First-principles data

Within DFT (PBEsol), CsMnCl₃ (cesium manganese trichloride) in R3̄m (under uniaxial strain of +3% in the [11̄00] direction, other dimensions fixed) (remark: not the ground state; doubtful) is found to have a hole mass (harmonic mean over directions) of 1.390 m_e.

Within optB88-vdW, ZrTi4N5 in I4/m is found to have a density of states within about 0.2 eV of the Fermi level of 0.435 states/eV per atom.

SiGe in Amm2 was studied in Tersoff (force field), where its lowest optical phonon at the zone centre (negative if imaginary) equals 124.1 cm⁻¹.

In₃Ag₃Ni₄ in P2/m was studied in MACE-MPA-0 (machine-learned potential), where its bulk modulus equals 87 GPa.

Ga₄Ru₃ in C2/m (under biaxial strain of -0.5% in the (100) plane) was studied in DFT (PBEsol), where its volume equals 16.1 Å³ per atom.

Within DFT (PBE), rocksalt calcium sulphide in Fm3̄m (under biaxial strain of +0.75% in the (001) plane) is found to have a lowest optical phonon at the zone centre (negative if imaginary) of 203.4 cm⁻¹, a mean electronic relative permittivity of 4.998, a long-wavelength refractive index (mean over directions) of 2.236 and a birefringence (extraordinary less ordinary index) of 0.007.

cubic perovskite potassium magnesium trifluoride in Pm3̄m (under biaxial strain of +1.2% in the (001) plane) was studied in AM05, where its calculated band gap equals 6.88 eV.

SnMn₂V in Ama2 was studied in DFT (r2SCAN) (remark: doubtful), where its density of states at the Fermi level equals 0.758 states/eV per atom, its spin polarisation near the Fermi level equals -14.59 % and its largest spin moment on one atom equals 3.170 μB.